Mg2Pd (space group #141), V_Mg (q = 0) (6-fold site), 48-atom cell
functional: DFT-HSE06
DOS within ~0.4 eV of EF: 0.333 states/eV per atom

AlSc2 (space group #194), In_Al, 8.33% In
functional: DFT-PBEsol
DOS within ~0.4 eV of EF: 1.119 states/eV per atom

EuCa2SnPb3 (space group C2/c)
functional: DFT-r2SCAN
DOS within ~0.4 eV of EF: 0.768 states/eV per atom
spin polarisation near the Fermi level: 44.80 %
largest local magnetic moment (spin contribution): 6.998 μB
E_mix (ref. EuCa2Sn4 and EuCa2Pb4, both Immm): 1.700 meV/atom

CrFe2Ni9 (space group #123)
functional: TM
DOS within ~0.4 eV of EF: 0.888 states/eV per atom
spin polarisation near the Fermi level: -17.60 %
largest local magnetic moment (spin contribution): 2.977 μB

NbMo2Pt (space group P42/mmc), Re substituting for Mo, 1 in 16
functional: DFT-HSE06
DOS within ~0.4 eV of EF: 0.832 states/eV per atom

Ag3Sn (space group #221), Au_Ag, 1 in 24
functional: DFT-r2SCAN
remark: doubtful
DOS within ~0.4 eV of EF: 0.275 states/eV per atom

Au6Sr2Zn3 (space group #167)
functional: vdW-DF-C09
DOS within ~0.4 eV of EF: 0.355 states/eV per atom

Cr3Fe5Mn3Si5 (space group #160)
functional: DFT-r2SCAN
remark: doubtful
DOS within ~0.4 eV of EF: 0.370 states/eV per atom
spin polarisation near the Fermi level: 75.57 %
GH: 104.9 GPa
Young's modulus E in the Hill approximation: 255.6 GPa
max. Γ phonon freq. (computed cell): 401.4 cm^-1
largest local magnetic moment (spin contribution): 3.208 μB

Pt2Si (diplatinum silicide) (space group #139), Cu_Si, 1 in 8
functional: r2SCAN-L
remark: doubtful: the cell's symmetry or starting geometry may have kept it from a lower structure
DOS within ~0.4 eV of EF: 0.288 states/eV per atom

Al8Ni7Si (space group #227), far pair
functional: DFT (LDA)
DOS within ~0.4 eV of EF: 0.334 states/eV per atom

AuGa2RhSr (space group #67), Co_Rh, 1 in 6
functional: DFT-r2SCAN
DOS within ~0.4 eV of EF: 0.400 states/eV per atom

C3Si5 (space group #156), Si_C (q = 0) (site 2 of 3), 32-atom cell
functional: DFT (LDA)
DOS within ~0.4 eV of EF: 0.147 states/eV per atom

AsCu3S4 (space group #215), Pd_Cu, 8.33% Pd
functional: DFT-PBEsol
DOS within ~0.4 eV of EF: 0.422 states/eV per atom

blue gold (AuIn2), Be_In, 1 in 16
functional: MS0
remark: doubtful
DOS within ~0.4 eV of EF: 0.290 states/eV per atom

Al3La2Pd4Zn (space group #21)
functional: vdW-DF2
DOS within ~0.4 eV of EF: 0.687 states/eV per atom

Ba3Cr2O8 (barium chromate(V)) (space group #166), La_Ba (10-fold site), 1 in 6
functional: DFT-PBEsol
DOS within ~0.4 eV of EF: 0.387 states/eV per atom
spin polarisation near the Fermi level: 99.03 %
total spin magnetic moment of the cell: 5 μB
largest local magnetic moment (spin contribution): 1.096 μB

GaY4Zn3 (space group #166)
functional: HISS
DOS within ~0.4 eV of EF: 0.519 states/eV per atom

Cu4RhTa (space group #216)
functional: BEEF-vdW
DOS within ~0.4 eV of EF: 0.395 states/eV per atom

orthorhombic perovskite CaO3V, Bi_Ca, 1 in 8
functional: DFT-PBEsol
DOS within ~0.4 eV of EF: 0.400 states/eV per atom
largest local magnetic moment (spin contribution): 0.390 μB

Cu2Ag3Al4 (space group Fmm2)
functional: WC
DOS within ~0.4 eV of EF: 0.300 states/eV per atom

Hf3Te2 (space group #139), Au_Hf (13-fold site), 1 in 15
functional: DFT-r2SCAN
DOS within ~0.4 eV of EF: 0.470 states/eV per atom

Pt3Si2Sr (space group #194)
functional: r2SCAN+SOC
DOS within ~0.4 eV of EF: 0.356 states/eV per atom

N6Sc8Zr (space group #148), O_N, 16.7% O
functional: DFT-r2SCAN
remark: doubtful: the average over energy may be far from the value at the Fermi level itself, and can even change the other way
DOS within ~0.4 eV of EF: 0.430 states/eV per atom

AlCuIn4O8 (space group #216), H_i (q = 0), 28-atom cell
functional: DFT-r2SCAN
DOS within ~0.4 eV of EF: 0.201 states/eV per atom
total spin magnetic moment of the cell: 0.000 μB
largest local magnetic moment (spin contribution): 0.000 μB